Simulation summary

compound, symmetry, system, method, lattice thermal conductivity κL [W/m·K], phonon thermal conductivity of the isotopically pure crystal [W/m·K], phonon thermal conductivity for a grain size of 100 nm [W/m·K], phonon thermal diffusivity [mm²/s], isochoric volumetric heat capacity [MJ/(m³ K)], anharmonic phonon linewidth as a percentage of phonon frequency (weighted by heat capacity)
FePtSn2Ta2, "I-42d, no. 122", temp. 600 K, r²SCAN, 5.1, 5.1, 3.4, 2.3, 2.17, 1.1